DFT results

At the vdW-DF2 level, EtCOOH adsorbed on TiN(111), with a full layer of O in the places of the next N, and H on one O in three (undissociated, 1.08 molecules/nm²) (remark: not checked against measurements; an idealized termination) shows an adsorption energy (negative if bound) of -0.87 eV.
At the r2SCAN+rVV10 level, adsorbed W cluster of size n = 4 on Rh(111) (most favorable adsorption geometry found, cluster unreacted with the surface) (remark: this method missed its lab check; the slab's magnetism may be an artefact) shows a binding energy per atom against isolated adatoms (positive if bound) of 0.35 eV, an energy to detach one atom as an isolated adatom of 0.58 eV, an energy per atom relative to the bulk metal of 1.63 eV, a binding energy per atom against free atoms (positive if bound) of 6.72 eV and an energy to split into adsorbed clusters of 2 and 2 atoms of 1.79 eV.
According to RPBE//r2SCAN+rVV10, the reaction Sn (second layer) + Si (top layer) → Sn (top layer) + Si (second layer) (direct exchange between the top two layers; the two bonded atoms swap places directly, with no adatom or vacancy to help) on H-terminated Si(001)-(2×1) under +1.5% biaxial strain (lateral cell area of 2.44 nm²) (remark: not checked against measurements) has a reaction energy of 0.05 eV.
At the r2SCAN level, Hᵢ–F_{O} in low quartz (SiO₂) (defect charge of 0) (remark: such values missed their lab check) shows an initial-state O 1s binding-energy shift from the perfect crystal (one atom 3.7 Å from the defect's centre, the higher in value of 2 sorts there) of -0.10 eV, an initial-state O 1s binding-energy shift from the perfect crystal (one atom 4.0 Å from the defect's centre) of -0.03 eV, an initial-state O 1s binding-energy shift from the perfect crystal (one atom 4.3 Å from the defect's centre) of 0.01 eV, an initial-state O 1s binding-energy shift from the perfect crystal (one atom 4.4 Å from the defect's centre, the lower in value of 2 sorts there) of 0.06 eV and an initial-state O 1s binding-energy shift from the perfect crystal (one atom 4.4 Å from the defect's centre, the higher in value of 2 sorts there) of 0.12 eV.
According to HISS, Cl on O's site in amorphous In-Zn oxide (In:Zn = 1:2) (at an O site originally bonded to Zn at 1.92 Å, Zn at 1.99 Å, Zn at 2.08 Å, In at 2.10 Å) (remark: a learned potential made the glass; not checked against measurements; one site in one model; the ion has left its site, so it's more like an interstitial near a neutral vacancy) has a transition level below conduction band (+1/-1) of -1.31 eV.
According to harmonic transition-state theory on optB88-vdW//rev-vdW-DF2, the step in which adsorbed CH₃CH(CH)NC(CH₃)NCH(CH₃)CH₃ and adsorbed O react to give adsorbed CH₃CH(CH)NC(CH₃)NCH(CH₂)CH₃ and adsorbed OH on Co(0001) (remark: the same calculation in rev-vdW-DF2 missed its lab check on barriers) has a log10 of the forward rate constant in s⁻¹ (200 °C, per site at unit coverages) of -1.2, a log10 of the forward rate constant in s⁻¹ (300 °C, per site at unit coverages) of 1.2, a log10 of the forward rate constant in s⁻¹ (400 °C, per site at unit coverages) of 2.9 and a log10 of the backward rate constant in s⁻¹ (300 °C, per site at unit coverages) of 4.7.
According to r2SCAN, an O atom (bonded to 1 Ga and 3 Zn; 3.22 Å from the defect) at an O vacancy holding one H (charge -1; as H on metal; the missing O was bonded to 1 Ga and 2 Zn; nearest metals Zn at 1.3 Å, Zn at 1.6 Å, Ga at 1.7 Å, In at 3.1 Å and Zn at 3.5 Å) in a-InGaZnO₄ at a low density of 5.24 g/cm³ (remark: not checked against measurements; a learned potential made the glass; metals trap two of the electrons, and in HSE06 such forms are almost never as stable as charge +1; without the cell's charged background, about 0.2 eV higher per unit of positive charge; with the core hole its sign may differ) has an initial-state O 1s binding-energy shift (relative to its element's mean in the defect-free film) of 0.26 eV and an initial-state O 1s binding-energy shift (relative to the same atom without the defect) of -0.02 eV.
At the RPBE on rescaled rev-vdW-DF2 geometries level, interstitial nitrogen just below the aluminum (111) surface (2.0 N atoms/nm², lowest-energy site 2.15–4.3 Å below the surface) (remark: the same calculation in rev-vdW-DF2 missed its lab check on pure metals) shows an absorption energy (N taken from gaseous NH3 minus 3/2 H2, negative if exothermic) of 0.41 eV and an energy relative to N on the surface of 0.30 eV.
At the rev-vdW-DF2 level, the band of the symmetric Si-Cl stretch of Cl bonded to Si (mixed with the Si-Si stretch of Si bonded to C, two Cl and Si; one mode per cell) at the reacting site after the step Si-H* + Si(nPr)Cl3 → Si-Si(nPr)Cl2* + HCl on Si(100)-(2×1), with one H on each dimer atom (1.2 nm² cell) (remark: the product may have lower forms) shows a harmonic wavenumber of 497 cm-1.
According to r2SCAN ΔSCF on HSE06 geometries, an O atom (bonded to 4 Al at 1.89 to 2.02 Å; 2.8 Å into the amorphous Al2O3 from the interface at the Si face (0001) of 4H-SiC) in a stack of Al₂O₃ layer on the 4H-SiC(0001) surface (remark: atoms' shifts narrowly missed their lab check; one small model of the interface) has a core-level O 1s binding-energy shift (relative to the mean line inside the amorphous Al2O3) of -0.18 eV.
According to r2SCAN, Si (Fd-3m) with Te on 0.463% of the Si sites (2.3×10²⁰ cm⁻³) (periodic array of neutral dopants, at the undoped r2SCAN lattice) has a mean linear lattice strain if the cell were freed of 0.078 % and a linear lattice strain per dopant density of 3.39 Å³.
At the LAK on r2SCAN geometries level, a Ga atom (neighbours O at 1.80, 1.82, 1.91 and 2.06 Å; H at 1.94 Å; nearest metal Ga at 2.85 Å; 1.85 Å from the defect) at an O vacancy holding two H (charge +1; as H2; the missing O was bonded to 4 Ga; nearest metals Ga at 1.9 Å, Ga at 2.2 Å, Ga at 2.3 Å, Ga at 2.3 Å and Ga at 3.3 Å) in In-Ga-O in the amorphous phase (In:Ga at. ratio 1:2) (remark: a learned potential made the glass; this form is never the stable one in HSE06) shows a net s spin on the atom (in its PAW sphere) of 0.008 electrons, a net p spin on the atom (in its PAW sphere) of 0.021 electrons and a net d spin on the atom (in its PAW sphere) of 0.009 electrons.
At the rev-vdW-DF2 level, C-substituted Pd(100) (one host atom replaced in the top layer) (off-site relaxation of C) (remark: this method missed its lab check on pure metals) shows a substitution energy (C taken from gaseous CH4 minus 2 H2, Pd returned to solid Pd) of 1.75 eV and a segregation energy (from the like site 3.9 Å deep, negative if this site is favored) of -0.74 eV.
At the r2SCAN+rVV10 level, tetragonal (P42/nmc) ZrO₂ doped with 12.5 at.% Ti (cation basis) (-2% biaxial strain relative to the polar phase's (001) plane, lowest-energy orientation for this phase, one Zr₂₈Ti₄O₆₄ SQS cell) (remark: this method missed its lab check) shows a mean static permittivity (at fixed strain) of 45.6, a static permittivity normal to the film (at fixed strain, with its fourfold axis in the film's plane) of 66.2, a lowest principal static permittivity (at fixed strain) of 19.2, a middle principal static permittivity (at fixed strain) of 49.8 and a highest principal static permittivity (at fixed strain) of 67.7.
At the collision-limit rate theory on CCSD(T)//ωB97X-D3(BJ) level, NbBr₅ + BH₃ → NbHBr₄ + BH₂Br (gas-phase ligand exchange) (remark: not checked against measurements; no saddle was found, and the real rate may be far lower) shows a log10 of an upper bound on the rate constant in cm³ molecule⁻¹ s⁻¹ (100 °C, high-pressure limit) of -9.5, a log10 of an upper bound on the rate constant in cm³ molecule⁻¹ s⁻¹ (200 °C, high-pressure limit) of -9.4, a log10 of an upper bound on the rate constant in cm³ molecule⁻¹ s⁻¹ (300 °C, high-pressure limit) of -9.3 and a log10 of an upper bound on the rate constant in cm³ molecule⁻¹ s⁻¹ (400 °C, high-pressure limit) of -9.2.
According to transition-state theory on r2SCAN+rVV10, the reaction [C2H5S]* + MoO2Cl2 → Cl* + [C2H5S]MoO2Cl at a full inhibitor layer of ethanethiol (bound by EtSH + OH* → C2H5S* + H2O; 4.5 per nm²), less one molecule per cell, on amorphous Al2O3 with 7.2 OH per nm² (1.11 nm² cell, gas at 10 Pa) (remark: not checked against measurements; one patch of a glass that a learned potential made; the slab has a lower form; with estimated vibrations) has a log10 of the prefactor of the reaction from the adsorbed state in s⁻¹ (400 °C) of 12.5 and a log10 of the rate constant of the reaction from the adsorbed state in s⁻¹ (400 °C) of 7.1.